Calculated properties

Rh in an interstitial position in wurtzite GaN (charge +1, spin 1, about C3v symmetry, nucleus: Ga with 4 N at 1.92 to 1.94 Å, 4.12 Å from the atom with the most spin, mean of 3 alike) was studied in r²SCAN on HSE06 geometries, where its ⁶⁹Ga quadrupole coupling constant equals 5.13 MHz and its atomic spin population (Voronoi partitioning) equals 0.022 electrons.
A defect pair of N incorporated on the O sublattice and Sn incorporated on the Ga sublattice in beta-Ga2O3 in C2/m, No. 12 (charge +1, spin 1/2, on the Ga site with 6 O at a mean 2.00 Å and the O site with 3 Ga at a mean 1.87 Å, about Cs symmetry, nucleus: Ga with 6 O at 1.93 to 2.09 Å, 3.42 Å from the atom with the most spin) was studied in r²SCAN on HSE06 geometries, where its ⁶⁹Ga quadrupole coupling constant equals 9.40 MHz and its atomic spin population (Voronoi partitioning) equals -0.001 electrons.